DFT results

Within rev-vdW-DF2, the elementary step Rh(CH2CHCH2)* → Rh* + CH2CHCH2* over the (111) facet of rhodium with oxygen preadsorbed at 11.9 atoms nm⁻² (supercell area of 1.01 nm²) (remark: the barrier may be too high, as the path starts above the reactants' lowest state; the layer rearranges into a higher form than its reference, and a lower one may exist) is found to have a Rh-C bond length in the transition state (breaking bond) of 3.60 Å, an absolute value of the transition-state imaginary frequency, frozen slab of 43 1/cm, a net Bader charge of the adsorbate at the transition state of 0.84 e and a ZPE correction to the forward barrier of -0.02 eV.